Q: What does DFT (PBEsol) give for In2BSb3 (space group I-4m2)?
A: The near-Fermi-level density of states (DOS, window half-width ≈ 0.2 eV) is 0.127 states/eV per atom.